formula; system; functional; remark; core-level Hf 4f7/2 binding energy (from the vacuum level of the adsorbate-free surface, calibrated to one measured line) [eV]
OH-terminated m-HfO2(-111) (terminal OH: 2.3 nm⁻², bridging OH: 2.3 nm⁻²); "surface Hf atom (bonded to 6 O, and to Cl of the adsorbate; 1.5 Å below the adsorbate-free surface's top heavy atom; one of 2 alike) beside reacted SiMe2Cl2 (split into C2H6ClSi (on Hf and O) and Cl (on Hf)), 0.76 nm⁻² coverage"; HSE06 ΔSCF on r2SCAN+rVV10 geometries; "its lab check passed, but had no case like this; its calibration, in a metal, may not carry over; other products may be lower; less sure for a transition metal in a compound"; 21.40